CuBi3 [Pmna, No. 53]
functional: r2SCAN+rVV10
formation energy: 0.06 eV per atom

CoBr2 [Pna21, No. 33]
functional: HSE06
formation energy: -0.97 eV per atom
experimental value: CoBr2 (CdI2 type, P-3m1): formation enthalpy -55 kcal/mol

Ag3InGeO5 [Cm]
functional: r2SCAN
formation energy: -1.06 eV per atom

SrLa2MnO6 [P21, No. 4]
functional: r2SCAN+U
formation energy: -3.13 eV per atom

Zn5O4 [P3m1, No. 156]
functional: r2SCAN
formation energy: -1.37 eV per atom

ScCr2W2O3F9 [R32, No. 155]
functional: r2SCAN+U
formation energy: -2.74 eV per atom

GaSnTaS5 [P-1, No. 2]
functional: r2SCAN+rVV10
formation energy: -0.76 eV per atom

SrAlSbO4 [P21/c, No. 14]
functional: r2SCAN
formation energy: -2.56 eV per atom

TiO(CO3) [Imma, No. 74]
functional: r2SCAN+rVV10
formation energy: -2.33 eV per atom

Y2MoO5(O2) [P21/c]
functional: r2SCAN+rVV10
formation energy: -2.85 eV per atom

Mn4CoIr [P4/mmm]
functional: r2SCAN
formation energy: -0.29 eV per atom

LaAlO3 [I-4, No. 82]
functional: r2SCAN
formation energy: -3.38 eV per atom
experimental value: LaAlO3 (perovskite, R-3c): formation enthalpy -1801.6 kJ/mol, or -3.7345 eV/atom (298 K)

Bi2Cu2O5 [P42/m, No. 84]
functional: r2SCAN+rVV10
formation energy: -1.04 eV per atom

YCu2Si [Cmcm, No. 63]
functional: r2SCAN
formation energy: -0.54 eV per atom

NiFe2SiO6 [Pnma, No. 62]
functional: r2SCAN+U
formation energy: -1.96 eV per atom

GdGaO2 [P21]
functional: r2SCAN
formation energy: -2.72 eV per atom

FeIn4SbO10 [Pm, No. 6]
functional: r2SCAN+U
formation energy: -1.79 eV per atom

Cu2Hf2O5 [P1, No. 1]
functional: r2SCAN
formation energy: -2.58 eV per atom

DyCrGeO5 [Pbam, No. 55]
functional: r2SCAN+U
formation energy: -2.79 eV per atom

YAu4P2F [Pm, No. 6]
functional: r2SCAN+rVV10
formation energy: -0.98 eV per atom

RuPd15Be16 [Fm-3m]
functional: r2SCAN
formation energy: -0.58 eV per atom

Zr2SnO5 [P21/c, No. 14]
functional: r2SCAN+rVV10
formation energy: -3.20 eV per atom

AlBO3 [Cc, No. 9]
functional: r2SCAN
formation energy: -2.88 eV per atom

SrGa2Si4 [Cmc21, No. 36], spin-restricted
functional: r2SCAN
formation energy: -0.23 eV per atom